DFT results

formula; symmetry; method; theoretical density [g cm⁻³]; E_compound − E_competing phases [meV atom⁻¹]; cohesive energy per atom [eV/atom]; expt.
KGaGeSe₄; #58; r2SCAN+rVV10; 4.07; -5; 3.49; KGaGeSe4 (monoclinic): density 4.136 g/cm³ (calculated from X-ray cell)